[r2SCAN+D3(BJ)] rhombohedral AlCaZn2 (space group R-3m): density of states N(E) averaged over approximately EF ± 0.2 eV = 0.398 states/eV per atom, Fermi velocity averaged over the Fermi surface = 7.557 10⁵ m/s
[r²SCAN] Cd2Zn3S5 (space group I-4m2): static relative permittivity = 9
[HSE06] LiRuGa2 (space group Fm-3m): density of states N(E) averaged over approximately EF ± 0.2 eV = 0.336 states/eV per atom, Fermi velocity averaged over the Fermi surface = 8.718 10⁵ m/s
[r²SCAN] tetragonal MgO3Zn2 (space group I4/mmm), at 6 GPa: ΔV/V = -2.987 %
[PET-OMat-S (machine-learned potential)] tetragonal Na2Rb2SeTe (space group P4mm): bulk modulus K = 17 GPa
[r²SCAN] orthorhombic Hf3N4Ta (space group Pmm2), +0.75% uniaxial strain along [100]: resistivity ρ at 300 K = 25 μΩ·cm
[PBEsol] monoclinic HgSe6Sn5 (space group C2/m): bulk modulus K = 57 GPa
[AM05] rhombohedral MgSeTe4Zn4 (space group R3m) (remark: doubtful: it includes the strain energy of another functional's geometry): ΔEf = -0.5 eV/atom
[N12] Ag2HgZrTe4 (space group I-42m): ΔEf = -0.2 eV/atom
[r²SCAN] tetragonal B7N4Sb3 (space group I-4m2): density of states N(E) averaged over approximately EF ± 0.4 eV = 0.188 states/eV per atom
[CAM-B3LYP] rhombohedral As3B7P2Sb2 (space group R3m): average volume per atom = 14 Å^3/atom
[PBEsol] BaPt2Au4 (space group I4/mmm): ΔEf = -0.3 eV/atom